Cr₅SnSe₈ (chromium tin selenide) (Cm) | r2SCAN | product of resistivity and electron mean free path along the least favourable axis: 445 ×10⁻¹⁶ Ω m² | spin polarisation of the current: 100 %
BaAg₂GeSe₂S₂ (C2) | r2SCAN+rVV10 shifted to the HSE06 gap | RI (long-wavelength limit): 2.53 | electronic dielectric constant: 6.43 | refractive index at a wavelength of 589 nm: 2.74 | long-wavelength Δn: 0.159 | birefringence Δn at 589 nm: 0.222 | photon energy at which the direct absorption coefficient reaches 1 μm⁻¹: 2.59 eV
intermetallic MoAl₃ (C2/m) | r2SCAN | Mo 4d PDOS at EF (states/eV/Mo atom): 0.037 | Al 3p PDOS at EF (states/eV/Al atom): 0.015
Rb2SrPbCl6 (P21/c) | r2SCAN+rVV10 | splitting of the top two valence bands: 0.00 eV
K₂CdGeBr₆ (R3) | r2SCAN+SOC | spin-splitting energy ΔE (VB): 0.00 meV | energy separation of the spin-split conduction bands: 0.00 meV
CuSiP₂ (I4̄2d) | r2SCAN | bare intraband plasma frequency ħω_p: 3.93 eV | lowest bare plasma energy over all polarisations: 3.80 eV | lowest plasmon energy: 1.98 eV | width of the transparency window above the plasmon: 0.00 eV | LSPR quality factor −ε′/ε″ (λ = 633 nm): 0.14 | solar absorptance αs (opaque): 55 %
BaY₂S₄ (barium yttrium sulfide) (Pnma) | r2SCAN+SOC | spin-splitting energy ΔE (VB): 0.00 meV | linear-in-k valence-band spin-splitting parameter: 0.00 eV Å | energy separation of the spin-split conduction bands: 0.00 meV | conduction-band spin-splitting constant α: 0.00 eV Å
CsErZnTe₃ (cesium erbium zinc telluride) (Cmcm) | r2SCAN+rVV10 | electron effective mass for density of states calculations: 1.2 m₀ | electron effective density of states (Nc) at 300 K: 3.4e+19 cm^-3 | CB1–CB2 separation: 0.26 eV | hole effective mass mp*: 0.44 m₀ | valence band DOS mass: 0.73 m₀ | hole effective density of states (Nv) at 300 K: 1.6e+19 cm^-3
DyPtP (dysprosium platinum phosphide) (P6̄m2) | r2SCAN | ε2 at 0.5 eV excluding the intraband (Drude) term: 15 | ε2 at 0.75 eV excluding the intraband (Drude) term: 21 | ε2 at 1 eV excluding the intraband (Drude) term: 12 | ε2 at 1.25 eV excluding the intraband (Drude) term: 5.4 | ε2 at 1.5 eV excluding the intraband (Drude) term: 13 | ε2 at 2 eV excluding the intraband (Drude) term: 13
Na₂SrCoV₂O₈ (P2₁/c) | r2SCAN+U | electron effective mass along c: 2.0 m₀ | conduction-band effective mass along b: 2.6 m₀
BaZnF₄ (barium zinc fluoride) (Pnma) | r2SCAN | convex hull distance ΔE_hull: 8 meV per atom | cohesive energy Ec: 4.57 eV atom⁻¹ | ρ_calc: 5.23 g/cc
intermetallic VFeRu (P3̄m1) | r2SCAN | formation energy per atom: -0.20 eV atom⁻¹
Rb₂SbOF₅ (I4mm) | r2SCAN | convex hull distance ΔE_hull: 27 meV per atom | cohesive energy Ec: 3.88 eV atom⁻¹ | ρ_calc: 3.94 g/cc | formation energy E_f calculated with spin–orbit coupling (SOC): -2.620 eV atom⁻¹
intermetallic NiPdGa₂ (P2₁) | r2SCAN | dNN(Ni–Ga): 2.42 Å | dNN(Pd–Ga): 2.49 Å
intermetallic Hf₂Pd₂AlBi (I4̄2d) | r2SCAN | Pugh's ductility index (B/G): 2.16 | longitudinal sound velocity vL: 4.36 km/s | vt: 2.33 km/s | mean sound speed: 2.60 km/s | Debye characteristic temperature: 282 K | minimum lattice thermal conductivity κ_min: 0.66 W/m·K
C6H18AsO6P3S6 (P-1) | r2SCAN+rVV10 | theoretical bandgap: 3.57 eV